Simulation summary

aqueous first transition state for Si-N bond cleavage of Si(NHSiH₃)(NH₂)₂-NH₂, a Si3N4 cluster, by HF plus HCl, 3 further explicit waters, etchant at 1 mol/L, its parts already together, associative path; at this point: Si-O forms / B3LYP-D4/C-PCM / internuclear distance of the scissile Si–N bond to the leaving group: 1.843 angstrom / modulus of the imaginary frequency ω_i: 73 cm^-1 / interatomic distance r(Si-O) for the developing bond: 2.548 angstrom / ∠(incoming group···central atom–leaving group): 168 deg
first TS in the aqueous-phase, H₃PO₄-promoted hydrolysis of the Si-N bond of silicon nitride modeled as the cluster SiF₃-NHSi(OH)₃, 3 further explicit waters, etchant at 1 mol/L, associative path; at this point: Si-O forms / B3LYP-D4/C-PCM / internuclear distance of the scissile Si–N bond to the leaving group: 1.684 angstrom / modulus of the imaginary frequency ω_i: 113 cm^-1 / interatomic distance r(Si-O) for the developing bond: 2.326 angstrom / ∠(incoming group···central atom–leaving group): 83 deg
first transition state (TS1) for breaking the Si-N bond of the Si3N4 model cluster Si(OH)₂F-NHSiH₃ with H₂F₃⁻(aq), 3 further explicit waters, etchant at 1 mol/L, associative path; at this point: Si-F forms and H transfer / B3LYP-D4/C-PCM / internuclear distance of the scissile Si–N bond to the leaving group: 1.756 angstrom / modulus of the imaginary frequency ω_i: 158 cm^-1 / interatomic distance r(Si-F) for the developing bond: 2.291 angstrom / ∠(incoming group···central atom–leaving group): 81 deg